At the r2SCAN level, the (100) orthorhombic Al6Ca2O11 surface in Pnnm, No. 58 shows a surface energy of 1.5 J/m². According to r2SCAN, the (031) surface of OsIrSiP7 in P21 (remark: may be polar) has a surface energy of 1.6 J/m². According to r2SCAN, the (100) surface of Ti4RuO10 in P42/mnm has a surface energy of 1.1 J/m². According to r2SCAN+rVV10, the (001) monoclinic In2Sc5Cu3S10 surface in P2/m, No. 10 has a surface energy of 0.2 J/m².